AlGa3B4N4As4 in P-6m2 by PBE+D3(BJ) → D_calc 4.237 g/cm3, avg. NN distance r_NN 1.888 Å, a-axis lattice constant 6.564 Å, lattice parameter c 6.670 Å, average bond length from Al to its 3 closest atoms 1.857 Å, average bond length from Ga to its 3 closest atoms 1.908 Å
geikielite (MgTiO3) by rev-vdW-DF2 → D_calc 3.862 g/cm3, avg. NN distance r_NN 1.908 Å, a-axis lattice constant 5.072 Å, lattice parameter c 13.91 Å, average bond length from Mg to its 3 closest atoms 2.050 Å [lab value: density = 3.84 g/cm³ (rhombohedral), a = 5.054, c = 13.905 Å (geikielite, powder, 298 K, after cooling from 890 C, X-ray diffraction)]
CoCu3 in Pm-3m by PBE → D_calc 8.811 g/cm3, avg. NN distance r_NN 2.552 Å, a-axis lattice constant 3.610 Å, average bond length from Cu to its 12 closest atoms 2.552 Å, average bond length from Co to its 12 closest atoms 2.552 Å
MgCdSn2O6 in R3 by r2SCAN → D_calc 6.441 g/cm3, avg. NN distance r_NN 2.068 Å, a-axis lattice constant 5.394 Å, lattice parameter c 14.43 Å, average bond length from Cd to its 6 closest atoms 2.346 Å, average bond length from Mg to its 6 closest atoms 2.140 Å